Simulation summary

Compound, System, Method, Remark, Axial ⁹¹Zr hyperfine coupling b (A∥ = a + 2b) [MHz]
m-zirconium oxide, "Ni dopant on a Zr site (Ni_Zr), charge -2, spin 1, about C1 symmetry, nucleus: Zr with 7 O at 1.97 to 2.33 Å, 3.8 Å from the atom with the most spin", hybrid DFT (HSE06), hardly checked against measurements for such a metal; the isotropic part lacks core polarization, -0.42